Simulation summary

the reaction Ru(CH2CHCH2)2(cod)(g) + 14 NH3(g) → Ru(s) + 14 HCN(g) + 25 H2(g) (cod: 1,5-cyclooctadiene) was studied in ωB97M-V with measured sublimation enthalpies (remark: this method missed its lab check), where its reaction enthalpy at 298 K equals 25.09 eV.

Within binary-encounter-Bethe (BEB) theory on Hartree-Fock orbitals with an ωB97M-V threshold, gaseous SnMe3(NHtBu) (name: (tert-butylamido)trimethyltin) (remark: not checked against measurements) is found to have a total electron-impact ionization cross section at 50 eV of 24.3 Å², a total electron-impact ionization cross section at 70 eV of 25.7 Å², a total electron-impact ionization cross section at 100 eV of 24.8 Å², a total electron-impact ionization cross section at 200 eV of 19.5 Å², a total electron-impact ionization cross section at 500 eV of 11.3 Å² and a total electron-impact ionization cross section at 1000 eV of 6.80 Å².

the gas-phase dissociative electron attachment e⁻ + PMe2(NHMe) → PMe2 + NHMe⁻ was studied in PBE0-D3(BJ)//ωB97X-D3(BJ) (remark: not checked against measurements), where its thermochemical threshold energy at 0 K equals 2.79 eV.

Mg incorporated on the Si sublattice neighboring a H interstitial (Mg<sub>Si</sub>–H<sub>i</sub>) in 4H-SiC (4H polytype, charge 0, spin 1/2, on the quasi-cubic site of Si, about C1 symmetry, nucleus: Si with 4 C at 1.86 to 1.91 Å, 1.87 Å from the atom with the most spin) was studied in r²SCAN on HSE06 geometries, where its net spin on the atom (in its Voronoi cell) equals 0.002 electrons.

Within DD-r²SCAN, interstitial Si in alpha-quartz SiO2 (space group P3221) (net spin 1 μB at charge +3 and 0 μB at charge +2) (remark: one charge is never the lowest (negative U); an unsure charge correction) is found to have a mass-weighted displacement ΔQ between the charge states (+3/+2) of 3.85 amu^½ Å and a largest displacement of an atom between the charge states (+3/+2) of 0.28 Å.

Within transition-state theory on optB88-vdW//r²SCAN+rVV10, the reaction [C2H3O2]* + Ru(tmm)(CO)3 → [C2H3O2]Ru(tmm)(CO)2* + CO (Ru(tmm)(CO)3 = tricarbonyl(trimethylenemethane)ruthenium) at a full inhibitor layer of acetic acid (bound by AcOH → C2H3O2* + H*; 3.2 per nm²), less one molecule per cell, on bare C54-TiSi<sub>2</sub>(001) slab (surface cell area 1.57 nm², p = 10 Pa) (remark: not checked against measurements; an unconfirmed saddle; its electronic state is in doubt; the slab has a lower form; with estimated vibrations) is found to have a log10 of the net rate per site in s⁻¹, ignoring competing reactions (150 °C) of -7.5, a log10 of the net rate per site in s⁻¹, ignoring competing reactions (250 °C) of -6.5 and a log10 of the net rate per site in s⁻¹, ignoring competing reactions (350 °C) of -5.8.

The reaction Si-H* + HfCp(NMe2)3 → Si-Hf(C5H5)(NMe2)2* + HNMe2 (HfCp(NMe2)3 = (cyclopentadienyl)tris(dimethylamido)hafnium) on Si(100)-(2×1):H with one H per dimer atom (A = 1.18 nm² per cell) was studied in HSE06-D3(BJ)//r²SCAN+rVV10 (remark: r2SCAN+rVV10 missed its lab check on barriers), where its activation barrier (from the adsorbed state) equals 0.53 eV and its transition-state energy (relative to the separated reactants) equals -0.28 eV.

Within harmonic transition-state theory on rev-vdW-DF2, N<sub>2</sub>H<sub>4</sub>* → 2 NH<sub>2</sub>* on Br-precovered Mo(110) (3.6 Br/nm²) (in-plane cell area 1.12 nm²) (remark: this method missed its lab check on clean surfaces' barriers) is found to have a log10 of the forward rate constant in s⁻¹ (200 °C) of 10.8, a log10 of the forward rate constant in s⁻¹ (300 °C) of 11.2, a log10 of the forward rate constant in s⁻¹ (400 °C) of 11.6 and a log10 of the backward rate constant in s⁻¹ (300 °C, per site at unit coverages) of -12.2.

the electrochemical reduction of [SbCl<sub>2</sub>(OH)<sub>4</sub>]⁻(aq) to [SbCl<sub>2</sub>(OH)<sub>2</sub>]⁻(aq) + 2 H<sub>2</sub>O by 2 e⁻ and 2 H⁺ was studied in ωB97M-V/SMD//B3LYP-D4 with 12 explicit outer waters (remark: the method's mean absolute error on like measurements is 0.19 V), where its standard reduction potential vs SHE equals 0.65 V.

Within r²SCAN, ZrO<sub>2</sub> in the tetragonal P42/nmc structure with Zn replacing 9.38% of the cations, charge-balanced by vacancies on 4.69% of the O sites (zero stress, one Zr<sub>29</sub>Zn<sub>3</sub>O<sub>61</sub> special quasirandom structure (SQS)) (remark: not checked against measurements; the tetragonal cell is distorted, and is tetragonal only on average) is found to have a shortest edge of the pseudocubic cell of 5.111 Å, a middle edge of the pseudocubic cell of 5.129 Å and a longest edge of the pseudocubic cell of 5.150 Å.

Within TASK on r²SCAN geometries, Ge:Sn (Fd-3m, [Sn] = 2.0×10²⁰ cm⁻³, 0.463% of Ge sites) (periodic arrangement of neutral dopant atoms, undoped bulk r2SCAN cell dimensions, without spin-orbit coupling, E<sub>CBM</sub> evaluated at L) (remark: not checked against measurements) is found to have a dopant scattering potential for electrons (rms matrix element times cell volume, between states 1.11 Å⁻¹ apart and 0.03 eV from the band edge) of 34 eV Å³.

Within B3LYP-D4/C-PCM, the second transition state in the aqueous cleavage of the Si-O bond of Si(OPO(OH)2)(OSiH3)2-OSiH3 (a cluster model of SiO2) by water (3 further explicit waters, in pure water, associative path; at this point: H transfer) is found to have a Si-O distance (bond to the leaving group) of 1.682 Å and a magnitude of the imaginary frequency of 498 cm-1.

the gas-phase dissociative electron attachment e⁻ + CuCp(OH) → CuCp + OH⁻ was studied in B2GP-PLYP-D3(BJ)//ωB97X-D3(BJ) (remark: not checked against measurements; the double hybrid and the other functionals disagree), where its thermochemical threshold energy at 0 K equals 0.43 eV.

CH<sub>3</sub>CH<sub>2</sub>OH on Co(0001) was studied in detailed balance with unit sticking on r²SCAN+rVV10//rev-vdW-DF2 (remark: the same calculation in rev-vdW-DF2 missed its lab check on binding energies), where its log10 of the desorption rate constant in s⁻¹ (200 °C) equals 8.5, its log10 of the desorption rate constant in s⁻¹ (300 °C) equals 9.8 and its log10 of the desorption rate constant in s⁻¹ (400 °C) equals 10.6.

Within ωB97M-V//r²SCAN+rVV10, the reaction N-Hf(NEtMe)3* + NH3 → N-Hf(NH2)(NEtMe)2* + HNEtMe (co-reactant's ligand exchange; following N-H* + Hf(NEtMe)4 → N-Hf(NEtMe)3* + HNEtMe; the grafted Hf is bonded to one NH and one NH2 of the surface) on β-Si<sub>3</sub>N<sub>4</sub>(0001) terminated with 6.0 NH<sub>2</sub> and 6.0 NH groups per nm² (A = 1.50 nm² per surface cell) (remark: r2SCAN+rVV10 missed its lab check on barriers) is found to have an activation barrier (from the adsorbed state) of 1.03 eV, a transition-state energy (relative to the separated reactants) of 0.41 eV and a reverse barrier (from the adsorbed products) of 0.43 eV.

the reaction cyclo[CH(SiI)CHCHCHCH]* → (Cp)* + SiI* on Si-terminated NbSi2(10-12) was studied in harmonic transition-state theory on r²SCAN+rVV10//rev-vdW-DF2 (remark: the same calculation in rev-vdW-DF2 missed its lab check on barriers; the barrier may be too low, as DFT didn't follow the whole path), where its log10 of the forward rate constant in s⁻¹ (200 °C) equals 7.6, its log10 of the forward rate constant in s⁻¹ (300 °C) equals 8.7 and its log10 of the forward rate constant in s⁻¹ (400 °C) equals 9.6.

A vacancy on the O sublattice (VO) in bixbyite Y<sub>2</sub>O<sub>3</sub> (net spin moment: 0 μB for charge +2, 1 μB for charge +1) was studied in HISS (remark: such barriers missed their lab check, and real ones can be far lower), where its classical capture barrier from the configuration-coordinate curves (electron capture at charge +2) equals 0.74 eV and its Marcus capture barrier (electron capture at charge +2) equals 0.68 eV.

Within rev-vdW-DF2, atomic O adsorbed on Si-terminated MnP-type RhSi(011) (axes b < a < c) is found to have a shortest bond from adsorbate O to surface Si of 1.60 Å and a shortest bond from adsorbate O to surface Rh of 2.31 Å.

Within ωB97M-V/SMD//B3LYP-D4 with 12 explicit outer waters, [Ga(H<sub>2</sub>PO<sub>4</sub>)(OH)(H<sub>2</sub>O)<sub>4</sub>]+ in aqueous media (octahedral, singlet, ligand bound by 1 phosphoryl O, protonated at phosphoryl O ×2; ligand, in any protonation state: phosphate) is found to have a total intrinsic atomic orbital charge on the outer waters of 0.48 e.

Within ωB97M-V/SMD//B3LYP-D4, the intermediate in the aqueous cleavage of the Si-Cl bond of Si(SiH3)3-Cl (a cluster model of silicon after a halogen's etch) by water (helped by NH3) (3 further explicit waters, etchant at 1 mol/L, associative path; at this point: adduct) is found to have a Si-Cl Wiberg bond order (bond to the leaving group) of 0.31, an intrinsic atomic orbital charge on the central Si of 0.35 e, an intrinsic atomic orbital charge on the leaving Cl of -0.67 e and a Si-O Wiberg bond order (new bond) of 0.45.

Within r²SCAN on r²SCAN+rVV10 geometries, one Kr atom in vitreous ZrO<sub>2</sub> (guest in the most stable position of one cell, its centre 2.26 Å from the nearest atom of the empty glass, nearest guest–host pair Kr–O at 2.53 Å) (remark: not checked against measurements; a learned potential made the glass; bonds of the glass change) is found to have a solution energy (from the free gas, negative if bound) of 2.37 eV.

gaseous CCl2⁺ (doublet, cation of: dichloromethylene) was studied in ωB97X-D3(BJ), where its zero-point energy equals 0.148 eV.

An In atom (neighbours O at 2.06, 2.11, 2.12, 2.18 and 2.23 Å; nearest metal Zn at 3.02 Å) in underdense amorphous InGaZnO<sub>4</sub> of density 5.24 g/cm³ (defect-free, melt-quenched sample 4) was studied in r²SCAN (remark: not checked against measurements; a learned potential made the glass), where its initial-state In 1s binding-energy shift (relative to its element's mean in the defect-free film) equals -0.27 eV.

wurtzite AlN with a pair of Sc atoms on Al sites at the 180° domain wall on (21-30) (IDB* wall with one kink per 2.5 unit cells, moving by kink propagation, q = 0, defect sites (0.333, 0.667, 0) and (-0.667, -0.333, 0) in the non-polar parent cell, wall area per defect 123 Å²) was studied in r²SCAN+rVV10, where its shortest bond of Sc (at its best place at the wall) equals 2.01 Å, its Bader charge of Sc (at its best place at the wall) equals 1.87 e, its shortest bond of Sc (in its preferred domain) equals 2.01 Å and its Bader charge of Sc (in its preferred domain) equals 1.87 e.